Calculated properties

With DFT-r2SCAN, we obtain for FeNb3S6 (P6322) an average Bader volume per Fe atom of 10.4 Å3, an average Bader volume per Nb atom of 13.1 Å3 and an average Bader volume per S atom of 21.5 Å3.
With DFT-r2SCAN, we obtain for Hf8 Zr3 (#166) an average Bader volume per Hf atom of 23.2 Å3 and an average Bader volume per Zr atom of 21.3 Å3.
With r²SCAN+rVV10, we obtain for Sb3 Sr1 Zn3 (#148) an average Bader volume per Sr atom of 20.7 Å3, an average Bader volume per Zn atom of 17.4 Å3 and an average Bader volume per Sb atom of 39.7 Å3.
With DFT-r2SCAN, we obtain for Mn3 Pt12 Sn1 (#123) an average Bader volume per Mn atom of 9.6 Å3, an average Bader volume per Pt atom of 16.9 Å3 and an average Bader volume per Sn atom of 13.3 Å3.
Calculations on Ba2LaPd4Sn3 (P-4m2) with DFT-r2SCAN yield an average Bader volume per Ba atom of 27.3 Å3, an average Bader volume per La atom of 23.4 Å3, an average Bader volume per Pd atom of 25.4 Å3 and an average Bader volume per Sn atom of 26.3 Å3.
Calculations on Bi4 Ge1 Sc5 (#87) with r²SCAN+rVV10 yield an average Bader volume per Sc atom of 12.6 Å3, an average Bader volume per Ge atom of 34.5 Å3 and an average Bader volume per Bi atom of 39.6 Å3.
Calculations on RhGaGe (F-43m) with DFT-r2SCAN yield an average Bader volume per Rh atom of 19.3 Å3, an average Bader volume per Ga atom of 14.2 Å3 and an average Bader volume per Ge atom of 17.0 Å3.
With DFT-r2SCAN, we obtain for ordered Au$_{3}$In$_{0.75}$Ga$_{0.25}$ (#123) an average Bader volume per Au atom of 19.2 Å3, an average Bader volume per In atom of 15.4 Å3 and an average Bader volume per Ga atom of 13.2 Å3.
With DFT-r2SCAN, we obtain for Ir2 Nb1 W1 (#123) an average Bader volume per Nb atom of 11.8 Å3, an average Bader volume per W atom of 14.1 Å3 and an average Bader volume per Ir atom of 17.7 Å3.
With DFT-r2SCAN, we obtain for Y2RhPtIn4 (Amm2) an average Bader volume per Y atom of 16.7 Å3, an average Bader volume per Rh atom of 23.8 Å3, an average Bader volume per Pt atom of 26.6 Å3 and an average Bader volume per In atom of 22.8 Å3.
With r²SCAN+rVV10, we obtain for MgCd4S5 (I-4) an average Bader volume per Mg atom of 6.3 Å3, an average Bader volume per Cd atom of 20.5 Å3 and an average Bader volume per S atom of 31.3 Å3.
With DFT-r2SCAN, we obtain for Ca3 Si1 (#62) an average Bader volume per Ca atom of 19.1 Å3 and an average Bader volume per Si atom of 55.1 Å3.
With r²SCAN+rVV10, we obtain for Cl6 Li1 Sr1 Tm1 (#163) an average Bader volume per Li atom of 3.6 Å3, an average Bader volume per Sr atom of 19.1 Å3, an average Bader volume per Tm atom of 13.7 Å3 and an average Bader volume per Cl atom of 33.0 Å3.
Calculations on Mo1 Pd6 Pt1 (#38) with DFT-r2SCAN yield an average Bader volume per Mo atom of 13.4 Å3, an average Bader volume per Pd atom of 14.8 Å3 and an average Bader volume per Pt atom of 17.1 Å3.
Calculations on ZnFeF$_{5}$·2H$_{2}$O (#74) with r²SCAN+U yield an average Bader volume per Zn atom of 8.6 Å3, an average Bader volume per Fe atom of 7.2 Å3, an average Bader volume per O atom of 16.4 Å3, an average Bader volume per H atom of 1.8 Å3 and an average Bader volume per F atom of 14.1 Å3.
With DFT-r2SCAN, we obtain for Ag3 In2 Mg3 (#59) an average Bader volume per Mg atom of 7.0 Å3, an average Bader volume per Ag atom of 26.7 Å3 and an average Bader volume per In atom of 27.2 Å3.
Calculations on Ca1 Pd5 Sc4 (#123) with DFT-r2SCAN yield an average Bader volume per Ca atom of 14.1 Å3, an average Bader volume per Sc atom of 10.8 Å3 and an average Bader volume per Pd atom of 25.8 Å3.
Calculations on Ge1 S4 Sn2 (#8) with r²SCAN+rVV10 yield an average Bader volume per Sn atom of 25.4 Å3, an average Bader volume per Ge atom of 12.8 Å3 and an average Bader volume per S atom of 30.2 Å3.
Calculations on Al1 O6 Pt1 Sr2 (#166) with DFT-r2SCAN yield an average Bader volume per Sr atom of 16.2 Å3, an average Bader volume per Pt atom of 11.3 Å3, an average Bader volume per Al atom of 3.1 Å3 and an average Bader volume per O atom of 12.6 Å3.
Calculations on F2 O4 Pb2 Se1 (#15) with DFT-r2SCAN yield an average Bader volume per Pb atom of 20.5 Å3, an average Bader volume per Se atom of 8.2 Å3, an average Bader volume per O atom of 15.0 Å3 and an average Bader volume per F atom of 13.7 Å3.
With DFT-r2SCAN, we obtain for Co1 Ni2 Zn1 (#65) an average Bader volume per Co atom of 11.0 Å3, an average Bader volume per Ni atom of 11.5 Å3 and an average Bader volume per Zn atom of 10.7 Å3.
Calculations on Sr3Re2O9 (R-3m) with DFT-r2SCAN yield an average Bader volume per Sr atom of 15.7 Å3, an average Bader volume per Re atom of 9.3 Å3 and an average Bader volume per O atom of 12.3 Å3.
Calculations on Zr2Ta (C2/m) with DFT-r2SCAN yield an average Bader volume per Zr atom of 20.1 Å3 and an average Bader volume per Ta atom of 24.5 Å3.
Calculations on Ac1 Cs1 S2 (#166) with r²SCAN+rVV10 yield an average Bader volume per Cs atom of 39.1 Å3, an average Bader volume per Ac atom of 25.5 Å3 and an average Bader volume per S atom of 36.9 Å3.
Calculations on C13H6HgN4OS2 (C2/c) with r²SCAN+rVV10 yield an average Bader volume per Hg atom of 25.1 Å3, an average Bader volume per C atom of 10.0 Å3, an average Bader volume per O atom of 19.2 Å3, an average Bader volume per N atom of 18.2 Å3, an average Bader volume per H atom of 6.0 Å3 and an average Bader volume per S atom of 26.3 Å3.
Calculations on Al4 Fe1 Y1 (#51) with DFT-r2SCAN yield an average Bader volume per Y atom of 16.4 Å3, an average Bader volume per Fe atom of 30.8 Å3 and an average Bader volume per Al atom of 13.9 Å3.
With r²SCAN+U, we obtain for B1 O5 V3 (#18) an average Bader volume per V atom of 9.0 Å3, an average Bader volume per B atom of 1.5 Å3 and an average Bader volume per O atom of 12.1 Å3.
Calculations on Rh5AgGa4 (P4/mmm) with DFT-r2SCAN yield an average Bader volume per Rh atom of 16.2 Å3, an average Bader volume per Ag atom of 16.0 Å3 and an average Bader volume per Ga atom of 10.6 Å3.
With r²SCAN+rVV10, we obtain for Bi3 Pt2 Sb1 (#4) an average Bader volume per Pt atom of 23.7 Å3, an average Bader volume per Bi atom of 25.6 Å3 and an average Bader volume per Sb atom of 24.2 Å3.
With DFT-r2SCAN, we obtain for Sr3Pd2Sn7 (Cmmm) an average Bader volume per Sr atom of 20.1 Å3, an average Bader volume per Pd atom of 24.8 Å3 and an average Bader volume per Sn atom of 30.7 Å3.
Calculations on Ag5 Ga4 In2 (#12) with DFT-r2SCAN yield an average Bader volume per Ag atom of 19.4 Å3, an average Bader volume per In atom of 21.0 Å3 and an average Bader volume per Ga atom of 18.0 Å3.
Calculations on Ir1 Rh3 Sb4 Sr2 (#115) with DFT-r2SCAN yield an average Bader volume per Sr atom of 18.5 Å3, an average Bader volume per Rh atom of 22.0 Å3, an average Bader volume per Ir atom of 24.7 Å3 and an average Bader volume per Sb atom of 23.2 Å3.